a-Ga-Zn-O (cation ratio Ga:Zn = 1:2), Zn atom (bonded to 4 O; 3.07 Å from the defect) at an O vacancy holding one H (charge +1; as H on metal; the missing O was bonded to 4 Zn; nearest metals Zn at 1.7 Å, Zn at 2.0 Å, Zn at 2.2 Å, Zn at 2.7 Å and Zn at 3.2 Å) | DFT-r2SCAN (remark: not checked against measurements; a learned potential made the glass; without the cell's charged background, about 0.2 eV higher per unit of positive charge; with the core hole its sign may differ) | initial-state ΔBE(Zn 1s) vs. the Zn mean in the defect-free film 0.02 eV | initial-state Zn 1s core-level shift (CLS) from the same atom's binding energy in the pristine structure -0.05 eV
bare AlN(10-10), F atom (bonded to Al of the surface; the lower in binding energy of 2 such) of reacted MoF6 (split into F4Mo (on Al and N) and 2 × F (on Al)), coverage 1.08 per nm² | r2SCAN ΔSCF on r2SCAN+rVV10 geometries (remark: its lab check passed, but had no case like this; other products may be lower) | BE(F 1s) relative to E_vac of the surface prior to adsorption (single-line experimental calibration) 688.43 eV
Sn in hcp Ru at the symmetric tilt grain boundary with boundary plane (10-13) and rotation axis [1-210], Ru substitutional site, 2.3 Å off the boundary plane, 1 solute/0.67 nm² | DFT-r2SCAN (remark: this method missed its lab check) | impurity segregation energy with respect to the substitutional position in bulk Ru (negative = attractive) -0.33 eV
4H-SiC, Be_C defect, 4H polytype, charge +1, spin 3/2, on the quasi-cubic site of C, about C3v symmetry, nucleus: C with 4 Si at 1.87 to 1.89 Å, 3.17 Å from the atom with the most spin, mean of 3 alike | r2SCAN on HSE06 geometries (remark: this charge is never the stable one; in a test radical the isotropic part was over 25% off the all-electron value) | isotropic ¹³C hyperfine coupling constant 6.32 MHz | dipolar ¹³C hyperfine coupling constant T (A∥ = a_iso + 2T) 2.01 MHz